formula  system  functional  remark  result
near-interfacial C_i defect in the SiO2-on-4H-SiC(1-100) structure  amorphous SiO2 side of interface 2, depth 1.0 Å, bound to 1 C and 3 Si in the +2 charge state, 1 C and 2 Si in the -2 state  r2SCAN meta-GGA  one site in one model; one charge is only metastable; not converged with the cell's size; its depth differs with its charge; the same calculation in HSE06 missed its lab check  trap energy ET − EV for the -1/-2 transition, with EV of 4H-SiC 3.20 eV
O vacancy near the Al2O3/4H-SiC(0001) interface  0.8 Å inside the amorphous Al2O3 layer from interface 1, which it forms with the Si face ((0001)) of 4H-SiC  r2SCAN meta-GGA  one site in one model; one charge is only metastable; includes a wider rearrangement of the stack; the same calculation in HSE06 missed its lab check  trap energy ET − EV for the 0/-1 transition, with EV of 4H-SiC 4.24 eV